Simulation summary

| formula | symmetry | system | functional | remark | result |
|---|---|---|---|---|---|
| orthorhombic RhCu3 | Cmmm, no. 65 | - | PET-OMat-S (machine-learned potential) | - | formation energy 0.0 eV per atom |
| tetragonal InGa2P3 | I-4m2, no. 119 | +2.25% biaxial strain in (110), no Poisson relaxation | GFN1-xTB (tight binding) | - | energy relative to the unstrained cell 11.46 meV/atom; mean in-plane stress, positive in tension 3.284 GPa |
| orthorhombic TiWAl2 | Cmmm, no. 65 | - | MACE-MPA-0 (machine-learned potential) | - | lowest optical phonon at the zone centre (negative if imaginary) 99.90 cm⁻¹ |
| orthorhombic SrCaHf2O6 | Imm2, no. 44 | - | DFT (r2SCAN) | doubtful | hole mass (harmonic mean over directions) 2.124 m_e |